formula; system; method; d̄_O-host, fifth atomic layer [Å]
(2×2) reconstruction of clean GaAs(111)B; neutral O atom on As's site, 1.66 nm² cell; r2SCAN+rVV10; 2.00